| formula | space group | case | method | remark | result | measured |
|---|---|---|---|---|---|---|
| Cu1 Ir1 S2 | R-3m | (11-20) surface, 3.6 Å film | GGA-PBEsol | - | work function Φ 4.82 eV | - |
| Fe5 Mn2 | P-1 | (100) surface, 8.7 Å film | r²SCAN | - | magnetization M 3.14 Bohr magnetons per atom | - |
| Ga6 In2 S1 Se7 | - | Br-on-Se substitution (site 1 of 7) in a sheet, 1 in 14 | HSE | doubtful: this method may have relaxed the cell to another structure than the given one | substitution energy E_sub 1.47 eV | - |
| Cd6 Mg1 Se8 Zn1 | P-42m | Sb-on-Se substitution (next to 3 Cd and 1 Mg), 1 in 16 | DD-r2SCANH | doubtful | computed largest gap near EF 0.641 eV; net spin magnetisation per cell 1 μB; largest on-site spin moment 0.448 μB | - |
| C2 Hf2 N3 Nb3 | C2/m | (100) surface, 18.4 Å film | r²SCAN | - | density of states within about 0.2 eV of the Fermi energy 0.396 states/eV per atom | - |
| Co5 Mn6 Pt1 | Immm | neutral vacancy on the Mn sublattice (next to 7 Co, 6 Mn and 1 Pt), 24-atom cell | r²SCAN | - | density of states within about 0.4 eV of the Fermi energy 0.710 states/eV per atom; spin polarization near the Fermi level 10.37 %; net spin magnetisation per cell 54.57 μB; largest on-site spin moment 3.491 μB | - |
| VTi3C3N | R3m | neutral C-on-N antisite, 32-atom cell, from the pure elements | r²SCAN | - | ΔEf 1.79 eV | - |
| Pb4 Se2 Sn1 Te3 | Cm | (010) surface, 4.4 Å film | r²SCAN | - | surface energy 0.20 J/m2 | - |
| MAX-phase Ti2CGe | - | - | LAK | - | density of states within about 0.4 eV of the Fermi energy 0.392 states/eV per atom | - |
| Zr5Zn | P4/mmm | - | HSE | doubtful: it includes the strain energy of another functional's geometry | heat of formation -0.05 eV per atom | - |
| Mn1 Nb1 Pt14 | P4/mmm | neutral vacancy on the Pt sublattice (site 5 of 5), 32-atom cell | HISS | doubtful | net spin magnetisation per cell 16.04 μB | - |
| Ca2 Hg3 Mg1 O6 | C2/m | - | r²SCAN | - | hole eff. mass (directional harmonic avg.) 1.285 mₑ; Voigt–Reuss–Hill shear modulus 20.61 GPa; polycrystalline Young's modulus (Hill) 57.22 GPa; highest phonon frequency at q = 0 for the cell used in the calculation 669.1 cm-1; ΔE_mix vs. R-3m MgHgO2 and R-3m CaHgO2 16.07 meV per atom; Voigt-Reuss-Hill Poisson ratio ν_VRH 0.388 | - |
| Cr3Si-type Mo3Pt | - | - | r²SCAN | - | a 4.984 angstrom | a = 4.987 Å |
| Al3 Pt2 | P-3m1 | Zn-on-Pt substitution, 1 in 18 | HISS | - | density of states within about 0.4 eV of the Fermi energy 0.136 states/eV per atom | - |
| H2 Pd1 Rb2 | I4/mmm | (001) surface, 19.0 Å film | GGA-PBEsol | - | electron affinity 0.88 eV | - |
| PtNi2B | Cmcm | - | HSE | - | density of states within about 0.4 eV of the Fermi energy 0.336 states/eV per atom | - |
| O1-NiO2 | - | Ru-on-Ni substitution, 1 in 9 | LAK | - | computed largest gap near EF 0.428 eV; computed electronic gap between occupied and empty levels 0.219 eV | - |
| Sr2 Zn3 | Cmce | - | GGA-PBEsol | - | heat of formation -0.17 eV per atom | - |
| Mg3Cu8In | P3m1 | Ca substituting for Mg (next to 12 Cu, 1 In and 3 Mg), 1 in 9 | BEEF-vdW | doubtful: it includes the strain energy of another functional's geometry | substitution energy E_sub -0.12 eV | - |
| LaCuO3 | Ama2 | (010) surface, 19.0 Å film | r²SCAN | - | electron affinity 4.04 eV | - |
| VSe2H | R3m | - | rVV10 | - | lowest zone-centre optic mode frequency (negative when imaginary) 136.3 cm-1 | - |
| C5 Hf1 Nb1 Ti3 | I4mm | (110) surface, 4.4 Å film | r²SCAN | - | average nearest-neighbor distance 2.120 angstrom; extent of the slab's atomic coordinates along the surface normal 2.263 angstrom; minimum atomic pair distance r_min 2.075 angstrom | - |
| Ba1 I1 Te1 | C2/m | Se-on-I substitution, 1 in 10 | r2SCAN+D3(BJ) | doubtful | net spin magnetisation per cell 0.478 μB; largest on-site spin moment 0.042 μB | - |
| Hf1 Pt2 | I4/mmm | (110) surface, 12.1 Å film | r²SCAN | - | work function Φ 4.42 eV | - |
| Br2 Cl2 Fr3 K1 | Cmmm | - | PET-MAD-S 1.6+D3(BJ) (machine-learned potential) | - | highest phonon frequency at q = 0 for the cell used in the calculation 112.6 cm-1; ΔE_mix vs. Cmmm Fr3KBr4 and Cmmm Fr3KCl4 -0.621 meV per atom | - |
| Ba2 O6 Se1 Sr1 | Fm-3m | Br-on-O substitution, 1 in 24 | r²SCAN | - | substitution energy E_sub 4.10 eV | - |
| Ga9 La3 Mg2 | C2/m | neutral Mg self-interstitial, 28-atom cell | HSE | - | density of states within about 0.4 eV of the Fermi energy 0.252 states/eV per atom | - |
| Au8 Ba1 Cu4 | C2/m | In-on-Au substitution (14-fold site), 1 in 16 | r²SCAN | - | density of states within about 0.4 eV of the Fermi energy 0.275 states/eV per atom | - |
| Ca8 Ga2 Si1 | C2/m | (110) surface, 9.9 Å film | r²SCAN | - | density of states within about 0.2 eV of the Fermi energy 0.629 states/eV per atom | - |
| F1 Na1 O4 S1 Zn1 | C2/c | neutral vacancy on the Na sublattice, 32-atom cell | r²SCAN | - | average outward movement of the atoms coordinating the defect site 0.030 angstrom; largest displacement of a host atom 0.228 angstrom | - |
| Fe13 Ga1 In2 | Amm2 | - | BEEF-vdW | - | density of states within about 0.4 eV of the Fermi energy 0.737 states/eV per atom; spin polarization near the Fermi level -38.04 %; largest on-site spin moment 2.609 μB | - |
| Ag1 Cl4 | C2/m | - | rev-vdW-DF2 | - | heat of formation -0.30 eV per atom | - |